Computed values

monoclinic CaFe4O7Y (#5); PBE+U; lattice parameter a: 8.704 Å; unit-cell edge length b: 8.968 Å; lattice parameter c: 6.216 Å; β (conventional cell): 133.7 degrees